DFT results

Zr2GaS4 (space group P2/m, monoclinic) by MACE-MPA-0 (machine-learned potential) => volume 23.7 Å³ per atom
ZnGa2SiP4 (space group I-42m, tetragonal) by WC => volume 19.7 Å³ per atom